hybrid DFT (HSE06) run on GaAl7As8 (Amm2), neutral antisite arsenic on the aluminum sublattice (site 1 of 4), 64-atom cell, from the pure elements (remark: doubtful: it includes the strain energy of another functional's geometry) finished: E_f = 2.79 eV
hybrid DFT (HSE06) run on Ca2AgBiSe4 (P2/m), neutral vacancy on the calcium sublattice (site 2 of 2), 32-atom cell (remark: doubtful: the moment doesn't fit the electron count, so bands are partly filled on this k-mesh) finished: calculated maximum gap around the Fermi energy = 0.960 eV, calculated energy gap between occupied and unoccupied states = 0.000 eV, net μ_spin per cell = 1 Bohr magnetons, highest spin moment of any atom = 0.105 Bohr magnetons
vdW-DF2 run on InAl5As4Sb2 (P3m1), tin incorporated on the aluminum sublattice (site 4 of 5), 1 in 20 (remark: doubtful: the moment doesn't fit the electron count, so bands are partly filled on this k-mesh) finished: calculated energy gap between occupied and unoccupied states = 0.000 eV
DFT (LDA) run on FeIr2Pt, (100) film, about 8 Å thick, with Ru for the outermost Fe finished: net spin moment = 0.33 μB per atom
DFT (r2SCAN) run on La2Al2SiGeO10 (C2) finished: conduction-band effective mass = 0.50 m0
hybrid DFT (HSE06) run on CaMgS2, slab cut parallel to the (001) plane, about 8 Å thick (on the ordered crystal's own axes) finished: EA = 1.64 eV
hybrid DFT (HSE06) run on NH4At (P-43m), (110)-oriented surface, 6.2 Å film finished: surface energy γ = 0.11 J/m^2
DFT (LDA) run on SnMoTe4 (P-6m2), neutral antisite tellurium on the tin sublattice, 24-atom cell finished: density of states within about 0.4 eV of the Fermi energy = 0.372 states/eV per atom
TASK run on Pb2SnS3 (Imm2), (010)-oriented surface, 8.8 Å film finished: EA = 2.40 eV
DFT-PBEsol run on LiCu2TaSe4 (P-42m) finished: static relative permittivity = 6.3
DFT (r2SCAN) run on Ni7Ag2 (P-31m), neutral vacancy on the nickel sublattice (next to 6 Ag and 6 Ni), 27-atom cell (remark: doubtful) finished: net μ_spin per cell = 12.63 Bohr magnetons
r2SCAN+rVV10 run on Zn2CdTe3 (Cmc2_1), (100)-oriented surface, 13.1 Å film finished: EA = 3.41 eV
DFT (LDA) run on ZrSHCl (R3m), neutral vacancy on the zirconium sublattice, 28-atom cell, from the pure elements (remark: doubtful: it includes the strain energy of another functional's geometry) finished: E_f = 6.19 eV
vdW-DF3-opt2 run on VMo (Fd-3m), neutral vacancy on the molybdenum sublattice, 32-atom cell, V-rich (remark: doubtful: it includes the strain energy of another functional's geometry) finished: E_f = 3.61 eV
DFT-PBEsol run on Ta5Si3 (Fmmm), aluminum incorporated on the silicon sublattice (10-fold site), 1 in 12 finished: substitutional energy = 0.83 eV
PET-OMat-S (machine-learned potential) run on In3GaSe3S, Zn substituting for Ga in a sheet, 1 in 4 finished: substitutional energy = 0.27 eV
DFT-PBEsol run on ScAl2N3 (I-4m2), silicon incorporated on the aluminum sublattice, 1 in 10 (remark: doubtful) finished: net μ_spin per cell = 0.373 Bohr magnetons, highest spin moment of any atom = 0.021 Bohr magnetons
PET-OMAD-S (machine-learned potential) run on A15 Ti3Pt, aluminum incorporated on the titanium sublattice, 1 in 24 finished: substitutional energy = -0.11 eV
vdW-DF3-opt1 run on MgAuIn, slab cut parallel to the (110) plane, about 9 Å thick finished: density of states within about 0.2 eV of the Fermi energy = 0.405 states/eV per atom
DFT (LDA) run on Zn6AgTi7O21 (R3), far pair finished: calculated maximum gap around the Fermi energy = 1.962 eV, calculated energy gap between occupied and unoccupied states = 0.193 eV
BEEF-vdW run on Ba2AgCu (Pmc2_1), lanthanum incorporated on the barium sublattice (next to 4 Ag and 3 Cu), 1 in 16 finished: density of states within about 0.4 eV of the Fermi energy = 0.766 states/eV per atom
SevenNet-0+D3(BJ) (machine-learned potential) run on Mg2Zn2Se3Te (Cm), neutral Zn vacancy (next to 4 Se), 32-atom cell, from the pure elements finished: E_f = 2.31 eV
DFT (r2SCAN) run on Ba2Sr3Al5Sn (P-6m2), zinc incorporated on the aluminum sublattice (3-fold site), 1 in 20 (remark: doubtful) finished: density of states within about 0.4 eV of the Fermi energy = 0.344 states/eV per atom
DFT (r2SCAN) run on KNaPtTe2 (Cmc21), Sb substituting for Te (7-fold site), 1 in 12 finished: calculated maximum gap around the Fermi energy = 0.547 eV, calculated energy gap between occupied and unoccupied states = 0.355 eV